orthorhombic Fe5B2 (Cmmm, No. 65)
functional: SevenNet-0 (machine-learned potential)
remark: without LO-TO splitting
highest Γ-point phonon frequency: 675 cm⁻¹

tetragonal Zr4CN3 (P4/mmm, No. 123), (110) surface plane, 4.6 Å film
functional: DFT (PBEsol)
density of states within about 0.2 eV of the Fermi energy: 0.423 states/eV per atom